Calculations on the etch step (*N)2SiF2 + HCl(g) → (*N)SiClF2 + *NH (HCl breaking the Si-N back bond; once the site has reacted with 1 HF; the site also has a dative bond to *NH2) on β-Si$_3$N$_4$(0001) with F and NH coverages of 6.0 and 6.0 nm⁻² (1.50 nm² slab model) with HSE06-D3(BJ)//r²SCAN+rVV10 (remark: not checked against measurements) yield an adsorption energy before reaction (negative if bound) of -0.35 eV.

Calculations on MoOF$_4$* → MoOF$_3$* + F* on Mo(110) precovered with 10.7 F/nm² (lateral cell area: 1.12 nm²) with harmonic transition-state theory on optB88-vdW//rev-vdW-DF2 (remark: the same calculation in rev-vdW-DF2 missed its lab check on clean surfaces' barriers; the layer has a lower arrangement that the search missed; the layer rearranges into a higher form than its reference, and a lower one may exist; may be too fast, as any rise to the separated fragments isn't counted) yield a log10 of the reaction probability per collision from the gas (300 °C, if the layer doesn't block it) of 0.0.

With PBEsol ΔSCF on r²SCAN+rVV10 geometries, we obtain for a Si atom (bonded to O and 3 C) of intact adsorbed SiMe3(OMe) on bare C54-phase TiSi$_2$(001) (adsorbate coverage of 0.64 per nm²) (remark: its lab check passed, but had no case like this; the thin slab distorts; the surface is metastable, as it has a lower form; at best metastable, as a reacted form is lower; a bond of the surface opens; the hole is probably overscreened in this small cell) a core-level Si 2p3/2 binding energy (from the Fermi level, calibrated to one measured line) of 102.16 eV and a core-level Si 2p3/2 binding-energy shift (relative to the substrate's own line) of 3.01 eV.

With r²SCAN+rVV10//rev-vdW-DF2, we obtain for the reaction Al(CH2CHCH2)(CH3)2* → Al(CH3)2* + CH2CHCH2* on Al-terminated Ni2Al3(10-11) (remark: the same calculation in rev-vdW-DF2 missed its lab check) an activation barrier from the adsorbed reactant of 0.29 eV and an energy of the transition state relative to the gas-phase reactant of -2.09 eV.

With r²SCAN, we obtain for an O atom (neighbours Ga at 1.92 Å (which has 5 O), In at 2.13 Å (6 O), In at 2.20 Å (5 O); 3.28 Å from the defect) at an O vacancy holding one H (charge -1; as H on metal; the missing O was bonded to 2 In and 2 Ga; nearest metals In at 1.8 Å, Ga at 2.0 Å, In at 2.1 Å, Ga at 2.5 Å and Ga at 3.7 Å) in In-Ga-O in the amorphous phase (In:Ga at. ratio 1:2) (remark: not checked against measurements; a learned potential made the glass; metals trap two of the electrons, and in HSE06 such forms are almost never as stable as charge +1; without the cell's charged background, about 0.2 eV higher per unit of positive charge; with the core hole its sign may differ) an initial-state O 1s binding-energy shift (relative to its element's mean in the defect-free film) of -0.68 eV and an initial-state O 1s binding-energy shift (relative to the same atom without the defect) of -0.37 eV.

Calculations on a C atom (in C7H9Ru; bonded to H, 2 C and Ru; one of 4 alike) of the adsorbed product of the step O-H* + Ru(EtCp)2 → O-Ru(EtCp)* + EtCpH on hydroxyl-covered monoclinic HfO$_2$($\bar{1}$11) with OH densities of 2.3 nm⁻² (terminal) and 2.3 nm⁻² (bridging) (adsorbate coverage of 0.76 per nm²) with HSE06 ΔSCF on r²SCAN+rVV10 geometries (remark: not checked against measurements; the product may have lower forms) yield a core-level C 1s binding-energy shift (relative to C bonded to H, 2 C and Ru in gaseous Ru(EtCp)2, the lower in binding energy of 2 such) of 0.04 eV.

With HSE06 on r²SCAN geometries, we obtain for an O atom (bonded to 3 Ga at 1.88 to 1.95 Å) in amorphous In-Ga oxide (In:Ga = 1:5) (defect-free, quenched sample 4) (remark: such values missed their lab check; a learned potential made the glass) a quadrupole coupling C_Q of ¹⁷O of 3.24 MHz.

With RPBE on r²SCAN+rVV10 geometries, we obtain for isolated Cd atom on substrate-free 1H-MoSe$_2$ single layer with two side-by-side through-thickness Se divacancies (remark: the same calculation in r2SCAN+rVV10 missed its lab check) a binding energy (at its deepest site, against the free atom, positive if bound) of 0.07 eV, an energy relative to the free atom (at the transition state for passing through) of 0.13 eV, an energy relative to an adatom on the pristine sheet (at its deepest site) of -0.23 eV and an energy relative to an adatom on the pristine sheet (at the transition state for passing through) of -0.03 eV.

With r²SCAN, we obtain for iridium replacing titanium in rutile TiO$_2$ (P4$_2$/mnm) (total spin moment of 2 μB in the +1 charge state and 1 μB in the 0 charge state) (remark: depends on the cell's size; the host also self-traps holes; such energies were too low in their lab check) a vertical emission energy if radiative (hole capture at charge 0) of 0.41 eV and a vertical photoionization energy (hole release from charge +1) of 1.59 eV.

With transition-state theory on PBEsol with r²SCAN+rVV10's prefactor, we obtain for a lone Ir adatom on 1.5% biaxially compressed Au(111) (remark: not checked against measurements; functionals disagree on its spin; the prefactor is assumed, and may be tenfold off) a rate per path of exchange with a surface atom (25 °C) of 0.046 s⁻¹, a rate per path of exchange with a surface atom (100 °C) of 25 s⁻¹, a rate per path of exchange with a surface atom (250 °C) of 34000 s⁻¹ and a rate per path of exchange with a surface atom (400 °C) of 1.9e+06 s⁻¹.

With rev-vdW-DF2, we obtain for the reaction Ru(C2H5)Cp(CO)2* + O* → Ru(C2H5)(CO)2* + cyclo[CH(O)CHCHCHCH]* on Ru(0001) precovered with 7.5 O per nm² (lateral cell area: 1.59 nm²) (remark: this method missed its lab check on clean surfaces' barriers; an adsorbed state may be short-lived; the barrier may be far too high, as the path may not begin at the reactant's lowest pose; the barrier may be too low, as DFT didn't follow the whole path; DFT didn't follow the whole path) an activation barrier from the separately adsorbed reactants of 3.03 eV.

With r²SCAN ΔSCF on r²SCAN+rVV10 geometries, we obtain for a surface Ge atom (bonded to 3 Ge, and to Cl of the adsorbate; 0.5 Å below the adsorbate-free surface's top heavy atom) beside reacted PCl3 (split into Cl2P (on Ge) and Cl (on Ge)) on bare Ge(100) in the p(2×2) buckled-dimer reconstruction (adsorbate coverage of 0.78 per nm²) (remark: its lab check passed, but had no case like this; a 3p hole stands in for the 3d one; other products may be lower) a core-level Ge 3d5/2 binding energy (from the vacuum level of the adsorbate-free surface, calibrated to one measured line) of 34.27 eV, a core-level Ge 3d5/2 binding-energy shift (relative to the substrate's own line) of 0.47 eV, an initial-state part of the Ge 3d5/2 shift (relative to the substrate's own line) of 0.28 eV and a final-state (screening) part of the Ge 3d5/2 shift (relative to the substrate's own line) of 0.19 eV.

With r²SCAN ΔSCF on HSE06 geometries, we obtain for an O atom (bonded to 2 Si at 1.62 Å with an angle of 128°; 2.2 Å from the defect's centre; 5.3 Å into the amorphous SiO2 from the interface) at a Si dangling bond (backed by three O) with added Cl (charge 0; 4.6 Å into the amorphous SiO2 from the interface) in a stack of SiO2 on Si0.75Ge0.25(110) strained to Si (remark: atoms' shifts narrowly missed their lab check; one small model of the interface) a core-level O 1s binding-energy shift (relative to the same atom without the defect) of 0.19 eV.

With r²SCAN+rVV10, we obtain for originally bare VN(100) in which 1.5 N per nm² were replaced by 3 Cl apiece (A = 0.67 nm² per surface cell) (remark: its electronic state is in doubt) a number of broken back bonds in the cell of 0.

With DD-PBE0 on HSE06 geometries, we obtain for a pair made of zinc replacing indium and nitrogen replacing oxygen in bixbyite In$_2$O$_3$ (charge +3, spin 1/2, on the In site with 6 O at a mean 2.19 Å, about C1 symmetry, nucleus: In with 6 O at 2.12 to 2.31 Å, 3.39 Å from the atom with the most spin) a quadrupole coupling eQVzz/h of ¹¹⁵In of 177 MHz and a net spin on the atom (in its Voronoi cell) of 0.006 electrons.

With HSE06 (relaxed in HSE06) + transition-state theory with r²SCAN prefactors, we obtain for interstitial H in non-crystalline SnO$_2$ (averaged over samples) (remark: a learned potential made the glass; the activation energy is too high, to judge by measurements on In-Ga-Zn oxides) an activation energy of the defect's diffusivity (charge +1, 100 to 400 °C) of 1.26 eV.

Calculations on vacancy-mediated migration of rhodium in Re (P6$_3$/mmc) (Re-site substitutional–vacancy pair, vacancy also on the Re site) with RPBE on r²SCAN geometries (remark: the same calculation in r2SCAN missed its lab check on differences between solutes) yield an activation energy of diffusion with equilibrium vacancies of 5.00 eV and an activation energy of diffusion at a fixed vacancy concentration of 1.87 eV.

Calculations on an excess hydrogen atom in a-Ti$_{47}$N$_{33}$O$_{20}$ (in one cell, at the highest saddle of the easiest endless path, with nearby atoms Ti 1.92, Ti 2.11, O 2.17, Ti 2.27, Ti 2.45 Å away, without zero-point energy) with PBEsol on rescaled r²SCAN geometries (remark: not checked against measurements; for H in metallic glasses such barriers are mostly above the measured ones; a learned potential made the glass) yield an activation energy of permeation (per atom, from H2 gas) of 1.11 eV and an activation energy of diffusion of 1.70 eV.

With ωB97M-V without VV10//ωB97X-D3(BJ), we obtain for gaseous BMe2(NC4H8) (name: dimethyl(pyrrolidino)borane) (remark: not checked against measurements) a mean static electronic polarizability of 14.1 Å³.

Calculations on polar orthorhombic (Pca21) ZrO2 with Mg on 3.12% of the cation sites and Mo on 3.12% of the cation sites (stress-free, one quasi-random Zr30MgMoO64 cell, uniform polarization reversal through the tetragonal structure) with GGA-PBEsol (remark: not checked against measurements) yield a switching barrier of 29.0 meV per formula unit, an energy of the reversed state relative to the start, with the dopants left in place of -1.3 meV per formula unit and a spontaneous polarization (half the charge switched along c) of 53.3 μC/cm².

With HSE06, we obtain for a pair made of an aluminum vacancy defect and nitrogen replacing oxygen in theta-Al$_2$O$_3$ (charge -3, spin 1/2, on the Al site with 4 O at a mean 1.77 Å and the O site with 3 Al at a mean 1.83 Å, about Cs symmetry, nucleus: Al with 6 O at 1.80 to 2.08 Å, part of the defect, 6.52 Å from the atom with the most spin) a quadrupole coupling eQVzz/h of ²⁷Al of -12.3 MHz, a field-gradient asymmetry η of 0.51 and a net spin on the atom (in its Voronoi cell) of 0.000 electrons.

Calculations on a surface Mg atom (bonded to 5 O, and to O of the adsorbate; level with the adsorbate-free surface's top heavy atom; one of 3 alike) beside intact adsorbed Mo(CO)6 on clean (100) surface of MgO (adsorbate coverage of 0.71 per nm²) with PBEsol ΔSCF on r²SCAN+rVV10 geometries (remark: its lab check passed, but had no case like this; a bond of the surface opens) yield a core-level Mg 2p3/2 binding-energy shift (relative to the substrate's own line) of 0.66 eV.

Calculations on the surface reaction Rh(hfac)(CO)$_2$* -> Rh(hfac)(CO)* + CO* over the (111) facet of Rh precovered with 10.2 Si per nm² (1.57 nm² cell, hfac: hexafluoroacetylacetonate) with rev-vdW-DF2 (remark: the barrier may be too high, as the path starts above the reactants' lowest state) yield a Rh-C distance in the transition state (breaking bond) of 2.54 Å, a magnitude of the transition state's imaginary frequency (rigid slab) of 116 cm-1, a net Bader charge on the adsorbate in the transition state of -1.71 e and a zero-point correction to the forward barrier of -0.06 eV.

With ωB97M-V//r²SCAN+rVV10, we obtain for the reaction Ga* + 3 HCl(g) + 2 N2H4(g) → Ga vacancy holding 3 H + GaCl3(N2H4)2(g) at a top Ga atom (originally bonded to 3 O) on clean (010)-oriented β-Ga$_2$O$_3$ slab (A = 1.37 nm² per surface cell) (remark: not checked against measurements; the surface is metastable, as it has a lower form) an overall reaction energy per atom removed of -6.25 eV.

Calculations on manganese replacing boron in BN (F$\bar{4}$3m) (total magnetic moment 1 μB for q = +1 and 2 μB for q = 0, metastable configuration at q = 0) with r²SCAN (remark: a lower electronic state was found; such energies were too low in their lab check) yield a vertical emission energy if radiative (electron capture at charge +1) of 2.32 eV, a vertical photoionization energy (electron release from charge 0) of 3.59 eV, a vertical emission energy if radiative (hole capture at charge 0) of 1.40 eV and a vertical photoionization energy (hole release from charge +1) of 2.67 eV.

With ωB97M-V//ωB97X-D3(BJ), we obtain for the vapor-phase abstraction reaction of Hf(CH$_3$O)$_4$ with bromine atoms producing Hf(CH$_3$O)$_3$(HCHO) and HBr (remark: this method missed its lab check on transition metals' reaction enthalpies) a reaction enthalpy at 298 K of 34.0 kJ/mol, a Gibbs energy of reaction at 100 °C and 1 bar of 11.1 kJ/mol, a Gibbs energy of reaction at 200 °C and 1 bar of 4.4 kJ/mol, a Gibbs energy of reaction at 300 °C and 1 bar of -2.5 kJ/mol and a Gibbs energy of reaction at 400 °C and 1 bar of -9.5 kJ/mol.

Calculations on the band of the antisymmetric Si-O stretch of O bonded to two Si (one mode per cell) at the reacting site after the step O-H* + SiMe3(NMe2) → O-SiMe3* + HNMe2 on α-quartz SiO$_2$(10$\bar{1}$0) with 7.6 vicinal SiOH/nm² (A$_{cell}$ = 1.3 nm²) with r²SCAN+rVV10 (remark: not checked against measurements; the product may have lower forms) yield an infrared intensity (per cell, field normal to the surface) of 190 km/mol.

Calculations on a Zn atom (bonded to 4 O; 3.64 Å from the defect) at interstitial H (charge -1; as H on metal; nearest metals Zn at 1.6 Å, Zn at 1.7 Å, Zn at 3.1 Å, Zn at 3.5 Å and Ga at 3.5 Å) in Ga-Zn-O in the amorphous phase (Ga:Zn at. ratio 1:5) with r²SCAN (remark: not checked against measurements; a learned potential made the glass; usually not the lowest form at this charge; includes a lasting rearrangement of the glass; without the cell's charged background, about 0.2 eV higher per unit of positive charge; with the core hole its sign may differ) yield an initial-state Zn 1s binding-energy shift (relative to its element's mean in the defect-free film) of 0.27 eV and an initial-state Zn 1s binding-energy shift (relative to the same atom without the defect) of -0.02 eV.

With harmonic transition-state theory on optB88-vdW//rev-vdW-DF2, we obtain for the reaction Ti(CH3CH(CH2)CH3)CpCl2* → Ti(CH3C(CH2)CH3)CpCl2* + H* on Al-terminated Al3Ti(110) (remark: the same calculation in rev-vdW-DF2 missed its lab check on barriers; an adsorbate's ring lies on the surface, and has nearly left its metal; the barrier may be too low, as DFT didn't follow the whole path) a log10 of the forward rate constant in s⁻¹ (200 °C) of 6.4, a log10 of the forward rate constant in s⁻¹ (300 °C) of 7.5 and a log10 of the forward rate constant in s⁻¹ (400 °C) of 8.3.

With one-shot HSE06 on r²SCAN+rVV10 orbitals and geometries, we obtain for a free-standing (-111) film of 6 cation layers cut from monoclinic (P21/c) ZrO2 (bare, doped with 2 Gd for Zr and 1 O vacancy per 44 Å² cell, dopants in the second cation layer) (remark: not checked against measurements; includes a move of the O vacancy to the surface; the k-mesh can miss a band edge; 4f levels left out) an electron affinity (face near the dopants) of 2.03 eV.

With PBEsol ΔSCF on HSE06 geometries, we obtain for a Ge atom (bonded to 3 Ge at 2.53 to 2.62 Å; 0.0 Å from the defect's centre; 1.1 Å into the Ge from the interface) at a Ge dangling bond (backed by three Ge) (charge -1; 1.1 Å into the Ge from the interface) in a stack of GeO$_2$ on (001)-oriented Ge (remark: atoms' shifts narrowly missed their lab check; one small model of the interface) a core-level Ge 2p binding-energy shift (relative to the same atom without the defect) of -0.69 eV, an initial-state part of the Ge 2p shift (relative to the same atom without the defect) of -0.61 eV and a final-state (screening) part of the Ge 2p shift (relative to the same atom without the defect) of -0.08 eV.

Calculations on oxygen replacing arsenic in InAl$_3$As$_4$ (P$\bar{4}$3m) (chemically ordered alloy) with HSE06 (remark: this method missed its lab check) yield a transition level above valence band (+1/-1) of 1.06 eV and a transition level below conduction band (+1/-1) of 1.09 eV.